r2SCAN+rVV10 predicts that the antipolar Pbca phase of Hf0.5Zr0.5O2 (Hf16Zr16O64 SQS supercell, one configuration, matched to the polar phase's (001) plane at 0% biaxial strain, own lowest-energy orientation) has an effective coordination number of Hf of 6.9, a mean bond length of Hf of 2.135 Å, an effective coordination number of Zr of 6.8, a mean bond length of Zr of 2.147 Å, an effective coordination number of O of 3.5 and a mean bond length of O of 2.139 Å. r2SCAN+rVV10 predicts that tetragonal (P42/nmc) HfO2 (stress-free) has an effective coordination number of Hf of 6.6, a mean bond length of Hf of 2.140 Å, an effective coordination number of O of 3.3 and a mean bond length of O of 2.140 Å.